Computed values

Within HSE06 hybrid DFT, interstitial O near the a-HfO2/a-InGaZnO4 interface (depth of 4.5 Å in amorphous InGaZnO4 from interface 2, 2 O neighbor(s) in charge state +2, 1 In and 2 Zn neighbor(s) in charge state -2) (remark: one site in one model; a metastable level; the glass itself may hold the carrier; the defect moves or rebonds away from this site; not converged with the cell's size; its depth differs with its charge; this method missed its lab check; includes rebonding) is found to have a vertical CTL (-1 → -2) referenced to the VBM of a-InGaZnO4 of 3.50 eV, an E(q = -2, geometry of q = -1) − E(q = -2, relaxed geometry) of 1.79 eV and a configuration-coordinate difference ΔQ between the -1 and -2 charge states of 11.2 amu^½ Å.

Within HSE06 hybrid DFT, Zn_Si near the a-SiO2/a-InGaZnO4 interface (interface 1, depth 2.3 Å into a-SiO2, 4 oxygen neighbors) (remark: one site in one model; one charge is only metastable; this method missed its lab check; includes rebonding) is found to have a vertical CTL (-1 → -2) referenced to the VBM of a-InGaZnO4 of 3.63 eV, an E(q = -2, geometry of q = -1) − E(q = -2, relaxed geometry) of 0.89 eV, a vertical CTL (-2 → -1) referenced to the VBM of a-InGaZnO4 of 1.35 eV, an E(q = -1, geometry of q = -2) − E(q = -1, relaxed geometry) of 1.39 eV and a configuration-coordinate difference ΔQ between the -1 and -2 charge states of 11.8 amu^½ Å.